Simulation summary

Task: estimate the r²SCAN+rVV10 result for Bi2CdS4 (space group Pnma, #62).
Answer: formation energy -0.5 eV/atom